Computed values

We ran r2SCAN meta-GGA on a Na2Cu2CrTe4(0 1 0) slab in C2/m (5.9 Å thick film) and found that its net magnetic moment is 0.37 μB per atom.

When molybdenum on the niobium site (site 5 of 5) in Nb2AsP in C2 (1 out of 16) is calculated with r2SCAN+D3(BJ)-ATM+SOC (remark: doubtful), the computed gap between filled and empty levels is 0.000 eV.

We ran HSE06 hybrid DFT on carbon on the oxygen site (next to 1 Sn) in K2NiF4-type barium orthostannate (1 out of 20) and found that its substitution energy is 7.81 eV.

We ran PET-OMat-S (machine-learned potential) on cadmium on the mercury site in Hg4ZnSeTe4 in I-4 (1 out of 12) and found that its substitution energy is -0.64 eV.

We ran r2SCAN+D3(BJ) on a CdVO3(1 0 0) slab in Pnma (7.1 Å thick film) and found that its electron affinity is 3.50 eV.

When a neutral vacancy on the carbon sublattice (next to 6 Mo) in NbMo3Al2C2 in P3m1 (periodic cell with 32 atoms) is calculated with vdW-DF3-opt1, the density of states within about 0.4 eV of the Fermi level is 0.468 states/eV per atom.

We ran DFT (PBEsol) on MgCd4S3TeSe in Pm and found that its formation energy is -0.66 eV per atom.

We ran DFT (PBEsol) on MgY2CrB in P4/mmm and found that its transverse speed of sound in a polycrystal is 3.183 km/s and its elastic Debye temperature is 380.9 K.